a-Ti<sub>0.62</sub>(Si,Ge)0.38/Si<sub>0.5</sub>Ge<sub>0.5</sub> interface model 4 with Se_Ge in plane 3 (site 3, first shell of 3 Ge and 1 Si); a tunnelling model on HSE06 with spin–orbit coupling; log10(contact resistivity in ohm-cm²): -9.15
boron replacing silicon at site 1 (surrounded by 1 Ti and 4 Si) in atomic plane 1 of sample 10 of an amorphous Ti<sub>0.50</sub>Si<sub>0.50</sub> contact on silicon; a tunnelling model on HSE06 with spin–orbit coupling; log10(contact resistivity in ohm-cm²): -8.38